Simulation summary

Crystal & Space group & Functional & Superconducting transition temperature from anisotropic Eliashberg theory in r2SCAN, including any correction for spin-orbit coupling [K] \\
\hline
Ti$_{2}$InN MAX phase & - & anisotropic Eliashberg theory in r2SCAN & 1.9 \\
B4 Tc1 V3 & Pmm2 & anisotropic Eliashberg theory in r2SCAN & 0.6 \\
ZrTi$_{2}$Ga$_{4}$ & I4/mmm & anisotropic Eliashberg theory in r2SCAN & 0.7 \\
Ru$_{2}$B$_{3}$ & P6$_{3}$/mmc & anisotropic Eliashberg theory in r2SCAN & 0.0 \\
Ni7InAs2 & I4/mmm & anisotropic Eliashberg theory in r2SCAN & 0.0 \\
Sr$_{2}$ZnSi$_{3}$ & Fmmm & anisotropic Eliashberg theory in r2SCAN & 7.8 \\
Zr$_{2}$BS MAX phase & - & anisotropic Eliashberg theory in r2SCAN & 0.4 \\
Zr$_{2}$NiAs & P2$_{1}$/m & anisotropic Eliashberg theory in r2SCAN & 0.1 \\